{"compound": "Ag3 Mo1 Ru3 Ta1", "space_group": "P-6m2", "method": "r2SCAN", "density of states within about 0.2 eV of the Fermi level [states/eV per atom]": 0.785}
{"compound": "C4 Nb3 Zr1", "space_group": "I4/mmm", "method": "r²SCAN+D3(BJ)-ATM", "density of states within about 0.2 eV of the Fermi level [states/eV per atom]": 0.321}
{"compound": "Pd2 V1", "space_group": "Immm", "system": "under uniaxial strain of -2.4% in the [001] direction, other dimensions fixed", "method": "PBEsol", "density of states within about 0.2 eV of the Fermi level [states/eV per atom]": 0.814, "mean Fermi velocity [10⁵ m/s]": 4.061, "energy relative to the unstrained cell [meV/atom]": 9.521, "uniaxial stress, positive in tension [GPa]": -9.572}
{"compound": "Ga6 Mg1 Zr1", "space_group": "P4/mmm", "method": "LDA", "density of states within about 0.2 eV of the Fermi level [states/eV per atom]": 0.363}
{"compound": "F6 Tl2 V1", "space_group": "Fm-3m", "system": "-0.8% [111] uniaxial strain", "method": "optB88-vdW", "remark": "doubtful: the average over energy may be far from the value at the Fermi level itself, and can even change the other way", "density of states within about 0.2 eV of the Fermi level [states/eV per atom]": 0.873}
{"compound": "SnGe7C2", "space_group": "I-4m2", "system": "+2% biaxial strain in the (100) plane", "method": "r²SCAN+D3(BJ)", "remark": "doubtful", "density of states within about 0.2 eV of the Fermi level [states/eV per atom]": 0.176}
{"compound": "Si2 Ta1 Ti1", "space_group": "P2/m", "system": "at the lattice parameters of TiTaAl2", "method": "AM05", "density of states within about 0.2 eV of the Fermi level [states/eV per atom]": 0.828, "mean Fermi velocity [10⁵ m/s]": 4.009}
{"compound": "Ca1 N2 Ta1", "space_group": "R-3m", "method": "PBEsol", "density of states within about 0.2 eV of the Fermi level [states/eV per atom]": 0.316, "mean Fermi velocity [10⁵ m/s]": 6.061, "shear modulus (Hill average) [GPa]": 157.1, "Young's modulus (Hill average) [GPa]": 378.8, "elastic constant C11 [GPa]": 437.0, "elastic constant C12 [GPa]": 100.6}
{"compound": "Al2 Ti1", "space_group": "Pmmn", "method": "HISS", "density of states within about 0.2 eV of the Fermi level [states/eV per atom]": 0.403}
{"compound": "Au1 Ge1 Sr2", "space_group": "Amm2", "method": "PBEsol", "density of states within about 0.2 eV of the Fermi level [states/eV per atom]": 0.635, "mean Fermi velocity [10⁵ m/s]": 3.418, "shear modulus (Hill average) [GPa]": 18.87, "Young's modulus (Hill average) [GPa]": 49.11, "Drude plasma energy (mean over directions) [eV]": 2.967, "resistivity times mean free path, ρλ (mean over directions) [10⁻¹⁶ Ω m²]": 24.40}
{"compound": "C3 Si1 Ti1 V1", "space_group": "P3m1", "system": "[11-20]–[1-100] shear strain: +2.4%", "method": "MS2", "density of states within about 0.2 eV of the Fermi level [states/eV per atom]": 0.348}
{"compound": "Cu2AuSn2", "space_group": "P3m1", "method": "r²SCAN+SOC", "density of states within about 0.2 eV of the Fermi level [states/eV per atom]": 0.367}